DFT results

1. a-InGaZnO₄ obtained at a quenching rate of 3 K ps⁻¹, Ga atom (bonded to 4 O; 3.60 Å from the defect) at an O vacancy holding one H (charge -1; as H on metal; the missing O was bonded to 3 In; nearest metals In at 1.9 Å, In at 1.9 Å, In at 2.0 Å, Zn at 2.9 Å and Ga at 3.5 Å): r²SCAN (remark: such values missed their lab check; a learned potential made the glass; metals trap two of the electrons, and in HSE06 such forms are almost never as stable as charge +1; includes a lasting rearrangement of the glass) ⁷¹Ga quadrupole coupling constant (C_Q) 15.8 MHz, ηQ 0.59
2. α-cristobalite SiO₂(101) surface with 4.9 single silanols/nm², etch step (*O)2SiF2 + H2(g) → (*O)SiHF2 + *OH (H2 breaking the Si-O back bond; once the site has reacted with 1 HF), periodic slab with a lateral area of 1.63 nm²: RPBE//r²SCAN+rVV10 (remark: not checked against measurements) adsorption energy E_ads before reaction (negative = exothermic) 0.01 eV, product energy relative to the separated reactants 1.01 eV